Computed values

Within rev-vdW-DF2, Mo2ReSSe5 (space group Cm) is found to have a density of states within about 0.2 eV of the Fermi energy of 0.470 states/eV per atom.
Within MACE-MPA-0 (machine-learned potential), Fe5Co2Pt intermetallic (space group R3m) is found to have an incompressibility of 195 GPa.
Within TPSS, RbLiMoO4 (rubidium lithium molybdenum oxide) (space group P63) is found to have a formation enthalpy of -2.14 eV atom⁻¹.
Within DFT (PBEsol), BaMnSb2O8 (space group C2/m) (parallel magnetic moments) is found to have a volume of 14.9 Å³/atom.